Calculated properties

r2SCAN+rVV10 run on SrIBr (space group Pbcm) finished: net spin moment = 0.00 μB/atom
DFT (r2SCAN) run on Pt2PbBi3 (space group Pm) finished: net spin moment = 0.00 μB/atom
r2SCAN+rVV10 run on rhombohedral K4HCl2 (space group R-3m) finished: net spin moment = 0.00 μB/atom
DFT (r2SCAN) run on trigonal Y3RuTe2 (space group P-3m1) finished: net spin moment = 0.00 μB/atom